DFT results

[r2SCAN] β-chromic arsenate: lattice constant a = 8.987 Å, lattice constant b = 6.264 Å, lattice constant c = 4.777 Å
[r2SCAN] ScTi2Ir9 [P4/mmm, #123], Ag substitutional on Ir (Ag_{Ir}) (site 1 of 4), x_Ag = 11.1%: lattice constant a = 3.901 Å, lattice constant c = 11.64 Å, mean distance from the doped site to its 12 nearest neighbours = 2.813 Å, change in volume per atom = 1.530 %
[PBEsol] AlB2-type ZrB2 [P6/mmm], Ce substituting for Zr, 1 in 8: lattice constant a = 3.173 Å, lattice constant c = 3.580 Å, mean distance from the doped site to its 12 nearest neighbours = 2.607 Å, change in volume per atom = 3.249 %
[r2SCAN] Ba5Sr4 [I4/mmm, #139]: lattice constant a = 14.77 Å, lattice constant c = 5.017 Å